Computed values

Formula	Space group	Functional	Remark	Result
GaPtRhZn	Pmmm, #47	r2SCAN	-	Vzz(Rh) -4.22 ×10²¹ V/m²; Rh-site field-gradient asymmetry parameter 0.56; Vzz(Zn) -2.49 ×10²¹ V/m²; Zn-site field-gradient asymmetry parameter 0.12; modulus of the zinc nuclear quadrupole coupling e²Qq/h 7.35 MHz; maximum zinc nuclear quadrupole resonance (NQR) frequency 2.20 MHz
K4MgSn2Zn	C2/m, #12	r2SCAN shifted to the HSE06 gap	-	calculated absorption onset relative to the band gap 0.39 eV; direct absorption onset at α = 10 μm⁻¹ 1.61 eV; direct-transition absorption coefficient α(589 nm) 57 per μm; theoretical maximum power conversion efficiency of a 0.5 μm thick solar cell from direct absorption 11.9 %
O3ZnZr	R-3c, #167	r2SCAN	-	electron density-of-states effective mass 0.51 m_e; NC (300 K) 9.1e+18 cm⁻³; ΔE to next CB 0.56 eV; hole effective mass mh* 1.8 m_e; hole density-of-states effective mass 4.7 m_e; Nv at 300 K 2.6e+20 cm⁻³
As2CuLa2O2Ti	P-4m2, #115	r2SCAN	-	rigidity modulus 44.9 GPa; Young's modulus 114 GPa; Poisson's ratio ν 0.28; volumetric mass density 6.26 g/cm³; B 83.3 GPa; universal anisotropy index (5G_V/GR + KV/KR − 6) 0.41
CaGa2O4	Fd-3m, #227	r2SCAN+SOC	-	spin splitting of the valence band 0.00 meV; valence-band spin-splitting coefficient α 0.00 eV Å; conduction-band spin splitting Δc 0.00 meV; conduction band spin splitting parameter αc 0.00 eV Å
AgBaCl8Sr2	P-1, #2	HSE06	-	magnitude of the largest Ag magnetic moment within atomic spheres 0.41 Bohr magnetons; magnitude of the largest Cl magnetic moment within atomic spheres 0.13 Bohr magnetons
Ga8Ru3Y3	Immm, #71	r2SCAN	-	bulk resistivity times mean free path along the axis where the product is largest 44.3 ×10⁻¹⁶ Ω m²
AlNb3O24P6	R3, #146	r2SCAN	-	electron density-of-states effective mass 6.8 m_e; NC (300 K) 4.5e+20 cm⁻³; ΔE to next CB 0.00 eV; hole effective mass mh* 8.6 m_e; hole density-of-states effective mass 6.5 m_e; Nv at 300 K 4.2e+20 cm⁻³
CCa5O11Si2	P21/c, #14	r2SCAN	-	stiffness matrix element C46 -2.0 GPa
aeschynite-type CrO6WY	-	r2SCAN+U	-	absolute local spin moment on Cr including SOC 2.38 Bohr magnetons
BaGaMg2	P4/nmm, #129	r2SCAN	-	average volume of barium atoms by Bader partitioning 31.1 Å3; average volume of magnesium atoms by Bader partitioning 21.0 Å3; average volume of gallium atoms by Bader partitioning 46.1 Å3
AgCl5FeTl	C2/c, #15	r2SCAN+U+rVV10	-	average volume of thallium atoms by Bader partitioning 30.8 Å3; average volume of silver atoms by Bader partitioning 21.1 Å3; average volume of iron atoms by Bader partitioning 11.4 Å3; average volume of chlorine atoms by Bader partitioning 31.4 Å3
Ba2HfO2S2	I4/mmm	r2SCAN shifted to the HSE06 gap	-	long-wavelength refractive index 2.21; electronic contribution to the dielectric constant 4.86; RI at 589 nm 2.29; long-wavelength Δn 0.084; birefringence value (Δn) at λ = 589 nm 0.106; Abbe number Vd 20
AgNRhSr2	P4/mmm, #123	r2SCAN	-	stiffness matrix element C11 109 GPa; stiffness matrix element C12 22.3 GPa; stiffness matrix element C13 35.6 GPa; stiffness matrix element C33 277 GPa; stiffness matrix element C44 24.3 GPa; stiffness matrix element C66 22.2 GPa
AgO6TaW	P-31c, #163	r2SCAN	-	W–O nearest-neighbor distance 1.92 Å; Ta–O nearest-neighbor distance 1.99 Å; Ag–O nearest-neighbor distance 2.46 Å
Au4LaPt2	I4/mmm, #139	r2SCAN	-	unscreened free-carrier plasma energy ħω_p 4.43 eV; lowest principal unscreened plasma frequency 2.79 eV; plasmonic figure of merit −ε′/ε″ at 633 nm 0.33; percentage of solar radiation absorbed by an opaque slab 40 %; luminous transmittance T_lum for a 10 nm thin film 32 %; width of the hyperbolic region 0.00 eV
I3RbV	P63cm, #185	r2SCAN+U+rVV10	-	electron density-of-states effective mass 13 m_e; NC (300 K) 1.2e+21 cm⁻³; separation between the lowest conduction band and the next one of the same spin 0.00 eV; hole effective mass mh* 5.5 m_e; hole density-of-states effective mass 3.9 m_e; Nv at 300 K 2e+20 cm⁻³
Cl6CoNaPu	P-31c, #163	r2SCAN+U	-	Vzz(Na) -0.047 ×10²¹ V/m²; Na-site field-gradient asymmetry parameter 0.44; modulus of the sodium nuclear quadrupole coupling e²Qq/h 0.119 MHz; maximum sodium nuclear quadrupole resonance (NQR) frequency 0.061 MHz; Vzz(Co) 7.99 ×10²¹ V/m²; Co-site field-gradient asymmetry parameter 0.05
Hf2Sc3Zr	P21/m, #11	r2SCAN	-	mean net atomic charge of Sc from Bader analysis 1.04 e; mean net atomic charge of Hf from Bader analysis -1.29 e; mean net atomic charge of Zr from Bader analysis -0.56 e
C13H9BCl3N	P-1, #2	r2SCAN+rVV10	-	C 2p electron count per atom (filled states) 2.8; occupied C 2p band center relative to the valence band maximum -4.84 eV; H 1s electron count per atom (filled states) 0.7; occupied H 1s band center relative to the valence band maximum -5.72 eV; B 2p electron count per atom (filled states) 1.3; occupied B 2p band center relative to the valence band maximum -4.77 eV
Au2MgRh	I4/mmm, #139	r2SCAN	-	cell volume per atom 16.3 Å³/atom
Ca3P2Pd7	Cmmm, #65	r2SCAN	-	calculated energy gap 0.00 eV
BLaNi4	P6/mmm, #191	r2SCAN	metallic, and in good metals electrons carry most of the heat	κel at 300 K from the Wiedemann–Franz relation 28 W/m·K; bulk/shear modulus ratio 2.17; longitudinal acoustic velocity 5.49 km/s; shear wave velocity 2.93 km/s; average acoustic velocity 3.28 km/s; Debye characteristic temperature 416 K; minimum lattice thermal conductivity κ_min 1.2 W/m·K
Zn2MnNbO6	P1	r2SCAN+U	-	effective mass of holes at 11° to the ac-plane normal 0.94 m_e; hole effective mass at 16° from [11−1] 3.7 m_e; hole effective mass at 16° from [101] 5.5 m_e